Simulation summary

[MACE-MPA-0 (machine-learned potential)] Au2 Pd6 Pt1 (C2/m): frequency of the lowest Γ-point optical mode (negative values denote imaginary frequencies) = 63.02 cm⁻¹